Computed values

With HSE06, we obtain for La3Fe2B2N3 (100) [I4/mmm, No. 139] (film thickness 7.3 Å) a computed energy gap of 0.00 eV.

Calculations on ZrTaSnSe6 [Cm, No. 8] with r2SCAN+D3(BJ) yield a computed energy gap of 0.00 eV.

Calculations on PdCuSn (001) [I4/mmm, No. 139] (film thickness 6.8 Å) with HSEsol yield a computed energy gap of 0.00 eV.

With PBEsol+DMFT, we obtain for Ti3Pt4Bi4 [I-42m, No. 121] a computed energy gap of 0.32 eV.

Calculations on Rb2NaP (10-10) [P63/mmc, No. 194] (film thickness 13.7 Å) with sX-LDA (remark: doubtful: the gap is so narrow that the bands may be crossed or inverted) yield a computed energy gap of 0.03 eV.

With TM, we obtain for the (100) surface of WGe2 [Pnma] (12.7 Å film) a computed energy gap of 0.00 eV.

Calculations on HfRhCuZn (110) [F-43m, No. 216] (film thickness 8.7 Å) with HSE06 yield a computed energy gap of 0.00 eV.

With r2SCAN0, we obtain for silicon mononitride [Pnnm, No. 58] a computed energy gap of 3.63 eV.

With r2SCAN+rVV10, we obtain for zinc metasilicate (001) [Pnma, No. 62] (film thickness 9.6 Å) a computed energy gap of 3.31 eV.

Calculations on NaPSe3 (100) [P-1, No. 2] (film thickness 17.6 Å) with SG4 yield a computed energy gap of 1.31 eV.

Calculations on NbRhSb [F-43m, No. 216] with HSE06 yield a computed energy gap of 0.00 eV.

With PBEsol+DMFT, we obtain for Sc2CrF8 (110) [C2/m, No. 12] (film thickness 15.3 Å) a computed energy gap of 2.93 eV.

With HISS, we obtain for a slab model of the (110) surface of ZrTiCu (thickness ≈ 9 Å, Ag substituted for the outermost Cu) a computed energy gap of 0.00 eV.

With HSE06, we obtain for ScPdP [P-62m, No. 189] a computed energy gap of 0.00 eV.

Calculations on La2NSeF [C2/m, No. 12] with PBEsol yield a computed energy gap of 2.00 eV.

With HSE06, we obtain for Sc2CoSiGe [C2/m] a computed energy gap of 0.00 eV.